DFT results

Within PBEsol on HSE06 geometries, Mg on Al's site next to interstitial H in wurtzite AlN (P63mc) (charge +1, spin 1/2, about Cs symmetry, nucleus: N with 4 Al at 1.88 to 1.90 Å, 2.93 Å from the atom with the most spin) is found to have an a_iso(¹⁴N) of 1.28 MHz, a nitrogen-14 anisotropic hyperfine parameter (A∥ − a)/2 of 2.97 MHz, a CQ(¹⁴N) of 0.32 MHz and a spin-up minus spin-down electron count in the atom's Voronoi cell of 0.057 electrons.
Within PBEsol on HSE06 geometries, the complex formed by a native Ga interstitial and a Cd dopant on a Ga site in gallium(III) nitride (charge +1, spin 1/2, about Cs symmetry, nucleus: N with 5 Ga at 2.00 to 2.17 Å, 2.02 Å from the atom with the most spin, mean of 2 alike) (remark: this charge is never the stable one) is found to have an a_iso(¹⁴N) of 36.3 MHz, a nitrogen-14 anisotropic hyperfine parameter (A∥ − a)/2 of 2.47 MHz, a CQ(¹⁴N) of 0.70 MHz and a spin-up minus spin-down electron count in the atom's Voronoi cell of 0.059 electrons.